| compound | case | method | zero-point correction to the reaction energy (to the separated products) [eV] |
|---|---|---|---|
| otherwise clean Si(001)-2×1, calculated in a cell of four dimers | reaction Cl* + H* → HCl(g) (recombinative desorption) at neighbouring atoms of two dimers in one row (Si-Cl and Si-H), 1.18 nm² surface cell | r2SCAN+rVV10 | -0.08 |